DFT results

PW6B95-D3(BJ)//ωB97X-D3(BJ) run on an intermediate of the gas-phase ligand exchange AlH(CH3)2 + Zn(C2H5)2 → Al(C2H5)(CH3)2 + ZnH(C2H5), singlet, with both the old and the new bonds (remark: not checked against measurements) finished: H − H(separated reactants) at 298 K = -89.7 kJ/mol
scalar-relativistic Hartree-Fock run on pair of neutral Co and Lu atoms in vacuum, lowest state found, head-on (180° c.m. scattering), c.m. energies (remark: not checked against measurements) finished: closest-approach distance at 10 eV = 1.636 angstrom, closest-approach distance at 30 eV = 1.309 angstrom, closest-approach distance at 100 eV = 1.048 angstrom, closest-approach distance at 300 eV = 0.838 angstrom, closest-approach distance at 1000 eV = 0.634 angstrom, closest-approach distance at 3000 eV = 0.4605 angstrom
optB88-vdW//rev-vdW-DF2 run on surface dissociation step AlFI2* + * → AlFI* + I* on Al/Rh-terminated RhAl(110) (remark: the same calculation in rev-vdW-DF2 missed its lab check) finished: ETS − E(gas-phase reactant) = -2.84 eV
TASK on r²SCAN geometries run on hexagonal GaN (P63mc) with Si substituting for 2.78% of the Ga atoms (1.2×10²¹ cm⁻³), periodic dopants in charge state q = 0, undoped lattice parameters from r2SCAN, w/o SOC (remark: the same calculation in HSE06 missed its lab check) finished: Burstein–Moss shift of the undoped host at the same electron concentration in the rigid-band approximation = 1.516 eV, electron effective mass from the plasma frequency (undoped host, rigid bands, same n) = 0.445 m0, unscreened plasma frequency ħω_p (rigid-band model of the undoped host, same electron density) = 1.95 eV
r2SCAN meta-GGA run on CuAl2 [I4/mcm], substitutional-interstitial Ti-O pair (Ti on the Al site), θ phase structure, 96-site supercell, 3.96 Å apart, sharing no host neighbours, O beside 4 Al finished: relaxation volume change ΔV_rel on pairing = -0.1 Å3, maximum host-atom displacement = 0.23 angstrom, Ti Bader charge = 1.09 e, minimum Ti-Cu distance = 2.63 angstrom, displacement of Ti from the ideal lattice site = 0.14 angstrom, O Bader charge = -1.84 e
r2SCAN meta-GGA run on amorphous oxide of Ga and Zn in the atomic ratio 1:1, O atom (bonded to 1 Ga and 3 Zn at 1.90 to 2.24 Å), sample 2, generated by quenching, no defect introduced (remark: such values missed their lab check; a learned potential made the glass) finished: ¹⁷O quadrupole coupling constant (C_Q) = 3.35 MHz, EFG tensor asymmetry = 0.63
scalar-relativistic PBE0 run on pair of neutral Se and W atoms in vacuum, lowest potential curve found, separated-atom asymptote set to zero (remark: not checked against measurements; lacks spin-orbit coupling, which matters here) finished: interaction potential at an internuclear distance of 1.6 Å = 9.485 eV, interaction potential at an internuclear distance of 1.8 Å = 0.406 eV, interaction potential at an internuclear distance of 2 Å = -2.885 eV, interaction potential at an internuclear distance of 2.2 Å = -3.803 eV
ωB97M(2)//PBE0-D3(BJ) run on gas-phase reaction WBr3 → WBr2 + Br (remark: not checked against measurements; a ground state's spin is unsure) finished: reaction enthalpy at 298 K = 367.7 kJ/mol
r2SCAN meta-GGA run on amorphous oxide of In and Zn in the atomic ratio 1:3, 13 O atoms (those within 4 Å of the defect) at an O vacancy (charge 0; the missing O was bonded to 2 In and 2 Zn; nearest metals In at 1.7 Å, Zn at 2.3 Å, In at 2.5 Å, Zn at 2.6 Å and Zn at 3.1 Å) (remark: not checked against measurements; a learned potential made the glass; it may ionize in a larger cell; includes a lasting rearrangement of the glass) finished: mean initial-state ΔEB(O 1s) relative to the same atoms with no defect = -0.13 eV
r²SCAN ΔSCF on r²SCAN+rVV10 geometries run on Mo(110), with half a layer of O in threefold hollows (2×1), surface O atom (bonded to 3 Mo, and to Al of the adsorbate; 0.2 Å above the adsorbate-free surface's top heavy atom; one of 2 alike) beside reacted AlCl3 (split into AlCl2 (on O) and Cl (on Mo)), coverage 0.89 per nm² (remark: its lab check passed, but had no case like this; other products may be lower) finished: O 1s binding energy (referenced to the Fermi level, calibrated to one measured line) = 530.95 eV
a collision-limit estimate on ωB97M-V//PBE0-D3(BJ) with Lindemann falloff run on gas-phase reaction NCCHO → HCO + CN (remark: not checked against measurements; unsure, as CCSD(T) disagrees) finished: common logarithm of an upper bound to k in s⁻¹ at 300 °C, N2 bath gas at 100 Pa = -26.7
HSE06 hybrid DFT run on near-interfacial Mg-on-In defect (H added) in Al2O3 (amorphous) on In2O3(001) (bixbyite), at a depth of 3.8 Å from interface 1 in bixbyite In2O3 (remark: one site in one model; the passivant doesn't stay bonded at the defect; not checked against measurements) finished: binding energy (positive if bound) relative to interstitial H 7.3 Å into the bixbyite In2O3 (Fermi level at the VBM of bixbyite In2O3) = -0.05 eV